First-principles data

[r²SCAN] 4H-SiC (P63mc), phosphorus-on-silicon substitution paired with carbon on the silicon site (P(Si)–C(Si)), 4H polytype, charge -1, C1 symmetry, atom: the defect's P, with 4 C as neighbours (remark: further local modes may be missing): on-site force constant along the stiffest axis (all other atoms fixed) = 38.3 eV/Å², self-force constant along the middle principal axis with the rest of the lattice frozen = 29.2 eV/Å², lowest eigenvalue of the single-atom Hessian (all other atoms frozen) = 27.6 eV/Å²
[r²SCAN] GaN, scandium-on-gallium substitution paired with a boron-on-gallium substitution (Sc(Ga)–B(Ga)), charge +1, Cs symmetry, atom: the defect's B, with 3 N as neighbours: on-site force constant along the stiffest axis (all other atoms fixed) = 30.3 eV/Å², self-force constant along the middle principal axis with the rest of the lattice frozen = 26.9 eV/Å², lowest eigenvalue of the single-atom Hessian (all other atoms frozen) = 16.2 eV/Å²
[r²SCAN] InP, phosphorus on the indium site (P(In)), charge +1, Td symmetry, atom: the defect's P, with 4 P as neighbours (remark: the structure changed as it relaxed; the cell may be too small): on-site force constant along the stiffest axis (all other atoms fixed) = 7.98 eV/Å², self-force constant along the middle principal axis with the rest of the lattice frozen = 7.92 eV/Å², lowest eigenvalue of the single-atom Hessian (all other atoms frozen) = 7.86 eV/Å²